Crystal	Symmetry	Functional	Calculated lowest direct bandgap [eV]
cubic RhAsTe	#198	DFT-HSE06	1.38